Simulation summary

We ran PBEsol+D3(BJ) on monoclinic In2Na2TeSe3 (C2) and found that its electron effective mass is 0.20 m_e.
We ran r2SCAN meta-GGA on trigonal zinc titanium nitride ZnTiN2 (P3m1) and found that its length of lattice vector a is 3.065 Å, its unit-cell parameter c is 5.201 Å, its volumetric mass density is 5.543 g/cc, its avg. NN distance r_NN is 1.981 Å and its average distance between Ti and its 6 nearest neighbours is 2.090 Å.
We ran DFT (PBEsol) on trigonal Zn2Hg4S3Se3 (P3m1) and found that its incompressibility is 58 GPa.
When tetragonal cesium potassium fluoride Cs4KF5 (I4) is calculated with r2SCAN-L (remark: doubtful), the harmonic mean of the directional hole effective masses is 2.200 m_e.
When orthorhombic KO2Cl (Cmcm) is calculated with r2SCAN meta-GGA, the calculated band-gap energy is 2.63 eV.
We ran DFT (PBEsol) on tetragonal ZnNa2SiSe4 (I-42m) and found that its V/N is 22.0 A^3/atom.
We ran DFT (PBEsol) on rhombohedral strontium lithium fluoride SrLi6F8 (R-3) and found that its Voigt–Reuss–Hill shear modulus is 25.59 GPa, its E_Hill is 66.87 GPa, its C11 is 99.29 GPa, its C12 is 43.68 GPa and its C13 is 37.28 GPa.
When monoclinic B2Al2NP3 (C2) is calculated with AFQMC, the cohesive energy is 4.797 eV per atom.
When tetragonal AgLi2PO4 (I-42m) is calculated with v2-sregTM, the electron effective mass is 0.47 m_e.
We ran HSE06 hybrid DFT on tetragonal intermetallic Mn2InGa (P4/mmm) and found that its total magnetic moment per atom is 2.11 Bohr magnetons per atom.
We ran r2SCAN meta-GGA on monoclinic ZrMg2S3O (Cm) and found that its average distance between O and its 4 nearest neighbours is 2.308 Å and its average distance between S and its 4 nearest neighbours is 2.565 Å.
When rhombohedral potassium gadolinium telluride KGdTe2 (R-3m) is calculated with HSE06 hybrid DFT, the calculated band-gap energy is 1.74 eV.